Calculated properties

| crystal | symmetry | case | theory | remark | result |
|---|---|---|---|---|---|
| TlAsCl4 | Cmmm | - | HSEsol | - | theoretical band gap 1.59 eV |
| β-cristobalite SiO₂ | I-42d, #122 | F-for-O substitution (F_O), 1 in 16 | PBEsol | - | net spin moment of the cell 0.993 μB; largest spin moment on one atom 0.147 μB |
| In₃NAsSb | Cm, #8 | - | LAK | - | theoretical band gap 0.00 eV |
| ordered CdS₀.₆Se₀.₂Te₀.₂ | R3m, #160 | - | r2SCAN | doubtful: the gap is so narrow that the bands may be inverted | mean electron effective mass 0.11 electron masses |